First-principles data

According to DFT (LDA), CaAl2Si2-type BaMg2As2(11-20) surface in P-3m1, #164 (film thickness 11.2 Å) has an E_vac − E_VBM of 3.8 eV.

According to DFT-PBEsol, S substituting for O in RuO3 in P6322 (1 in 18) has a density of electronic states g(E) within roughly 0.4 eV on either side of the Fermi level of 0.492 states/eV per atom.